First-principles data

| Crystal | Symmetry | System | Method | Remark | net spin magnetic moment per cell [μ_B] | max. atomic spin moment m_s [μ_B] |
|---|---|---|---|---|---|---|
| LaBiAl2O6 | R3, rhombohedral | Pb substitutional on Bi (PbBi), substitution level 1/4 | r²SCAN | - | 1 | 0.180 |
| Cd2HgZn3Se6 | P3m1, trigonal | neutral H interstitial (H_i), 36-atom supercell | RS-DDH | doubtful | 0.500 | 0.089 |
| RbLiCrO4 | P31c, trigonal | H substitutional on O (HO) (5-fold site), substitution level 1/24 | r2SCAN+rVV10 | - | 1 | 0.780 |
| Mg2C3 | Pnnm | Ni substituting for Mg, 12.5% Ni | WC | doubtful: the moment doesn't fit the electron count, so bands are partly filled on this k-mesh | 1.839 | 1.057 |